an adsorbed O atom on γ-TiAl(110) with Al termination was studied in RPBE//rev-vdW-DF2 (remark: the same calculation in rev-vdW-DF2 missed its lab check), where its formation energy (against H2O(g) and H2(g)) equals -1.49 eV.
Ag on Zn's site in wurtzite ZnO (P63mc) (net spin 1 μB at charge 0 and 0 μB at charge -1) was studied in DD-r2SCAN (remark: from an extrapolated curve; such barriers missed their lab check, and real ones can be far lower), where its classical capture barrier from the configuration-coordinate curves (hole capture at charge -1) equals 0.24 eV.
Within PW6B95-D3(BJ)//ωB97X-D3(BJ), the bimolecular gas-phase abstraction step CH3 + PtCl2(CO)2 → CH3Cl + PtCl(CO)2 (remark: the same calculation in ωB97M-V missed its lab check on transition metals' reaction enthalpies; strong spin-orbit coupling is left out) is found to have a reaction enthalpy at 298 K of -35.7 kJ/mol.
The reaction N-GaMe2* + NH3 → N-GaMe(NH2)* + CH4 (co-reactant's ligand exchange; following N-H* + GaMe3 → N-GaMe2* + CH4; the grafted Ga is bonded to one N and one NH2 of the surface) on β-Si3N4(0001) with 6.0 surface NH2 and 6.0 surface NH species per square nanometre (lateral cell area of 1.50 nm²) was studied in RPBE//r2SCAN+rVV10 (remark: r2SCAN+rVV10 missed its lab check on barriers), where its activation barrier (from the adsorbed state) equals 1.50 eV, its transition-state energy (relative to the separated reactants) equals 1.39 eV and its reverse barrier (from an intermediate) equals 1.96 eV.
An F atom (bonded to C; one of 6 alike) of intact adsorbed hexafluoroacetylacetone (enol) on clean Si(100)-p(2×2) surface with asymmetric dimers (at a coverage of 0.85/nm²) was studied in PBEsol ΔSCF on r2SCAN+rVV10 geometries (remark: not checked against measurements), where its core-level F 1s binding-energy shift (relative to F bonded to C in gaseous Hhfac, 1.34 Å from its heavy neighbour) equals -1.38 eV.
AlMe2Cl adsorbed on fluorinated bixbyite In2O3(111), with 3.4 bridging F per nm² (intact molecule, surface coverage 0.56 nm^-2) was studied in r2SCAN+rVV10 (remark: at best metastable, as a reacted form is lower in r2SCAN+rVV10), where its deformation energy of the surface equals 0.40 eV, its deformation energy of the adsorbate equals 0.76 eV, its interaction energy of the deformed adsorbate and surface equals -3.61 eV and its nonlocal dispersion term of the adsorption energy equals -0.43 eV.
One Ar atom in non-crystalline SiO2 of normal mass density from a bond-switching simulation (lowest-energy interstitial site of one cell, centre 3.2 Å from the nearest pristine host atom, shortest contact with the host Ar···O 3.22 Å, static configuration) was studied in r2SCAN+rVV10 (remark: the glass is a bond-switching model), where its harmonic wavenumber of the guest with the glass held still (highest mode) equals 80 cm-1 and its harmonic wavenumber of the guest with the glass held still (2nd highest mode) equals 40 cm-1.
the SiHF* ⟶ SiH* + F* dissociation on the mixed Ru/Si-terminated (110) facet of RuSi (CsCl type) was studied in harmonic transition-state theory on rev-vdW-DF2 (remark: this method missed its lab check on barriers; the saddle has no imaginary mode on a rigid slab), where its log10 of the forward rate constant in s⁻¹ (200 °C) equals 4.8, its log10 of the forward rate constant in s⁻¹ (300 °C) equals 6.1, its log10 of the forward rate constant in s⁻¹ (400 °C) equals 7.0 and its log10 of the backward rate constant in s⁻¹ (300 °C, per site at unit coverages) equals 12.5.
Within optB88-vdW//rev-vdW-DF2, the bond scission of adsorbed AlH(CH3)Cl that gives AlHCl* and CH3* on the Al-terminated (110) surface of Al3Ti (remark: this method puts whole depositions too far uphill) is found to have a reaction energy (each species adsorbed separately) of 0.45 eV.
Within a mean-field microkinetic model on r2SCAN+rVV10//rev-vdW-DF2 (worse than guessing on published processes), Mo(321) surface under thermal ALD of Mo with Mo(CO)6, O2 and H2 supplied in turn (doses: 10 Pa for 2 s then 100 Pa for 10 s then 100 Pa for 10 s, with 5 s purges) (remark: this model missed its lab check; every site acts as a step edge in the model; the model has no sink for the precursor's carbon, so any that stays limits growth; saturation is unsure, as dense layers rebuild the surface; self-limited growth, with solid MoO2 favoured) is found to have a net Mo growth per cycle (100 °C) of 2.5 atoms/nm².
Within RPBE, a single Cu adatom on Ta(110) with Pt in a quarter of its top layer (remark: not checked against measurements; the added element's arrangement is assumed) is found to have a hopping diffusion barrier in the easiest direction of 0.348 eV.
An ordered monolayer of the sulfonic acid C12H26O3S (R-SO3H → RSO3* + ½ H2, R = dodecyl) on bare Co(0001) (4.76 molecules per nm², 1 per cell) was studied in rev-vdW-DF2 (remark: this kind of calculation missed its lab check; such tilts were far too large), where its tilt of the tails from the surface normal equals 36 degrees.
Within rev-vdW-DF2, the reaction Rh(chd)* + O* → Rh* + cyclo[CH(O)CH2CH2CHCHCH]* on Rh(111) (chd: 1,3-cyclohexadiene) (remark: this method missed its lab check; the saddle is only one stage's, and another may be higher; DFT didn't follow the whole path) is found to have an activation barrier from the separately adsorbed reactants of 1.71 eV.
the intermediate in the aqueous cleavage of the Si-H bond of SiH(SiH3)2-H (a cluster model of silicon) by HF2⁻ (2 further explicit waters, etchant at 1 mol/L, associative path; at this point: adduct) was studied in B3LYP-D4/C-PCM, where its Si-H distance (bond to the leaving group) equals 1.566 Å, its Si-F distance (new bond) equals 1.954 Å and its angle between the new bond and the bond to the leaving group equals 178 degrees.
The reaction O-H* + Hf(NMe2)4 → O-Hf(NMe2)3* + HNMe2 (Hf(NMe2)4 = tetrakis(dimethylamido)hafnium) at a full inhibitor layer of ethanol (bound by EtOH + OH* → C2H5O* + H2O; 4.5 per nm²), less one molecule per cell, on hydroxylated monoclinic ZrO2(-111), with 4.5 bridging OH per nm² (1.33 nm² cell, gas at 10 Pa) was studied in transition-state theory on optB88-vdW//r2SCAN+rVV10 (remark: not checked against measurements; with estimated vibrations), where its log10 of the net rate per site in s⁻¹, ignoring competing reactions (150 °C) equals 4.1, its log10 of the net rate per site in s⁻¹, ignoring competing reactions (250 °C) equals 4.0 and its log10 of the net rate per site in s⁻¹, ignoring competing reactions (350 °C) equals 3.0.
An In atom (bonded to 5 O at 2.00 to 2.29 Å) in amorphous indium gallium zinc oxide with an atomic ratio of In:Ga:Zn = 2:2:1 (undefected host, quenched structure no. 7) was studied in DFT-r2SCAN (remark: such values missed their lab check, which had only other elements; a learned potential made the glass), where its quadrupole coupling C_Q of ¹¹⁵In equals -403 MHz and its field-gradient asymmetry η equals 0.35.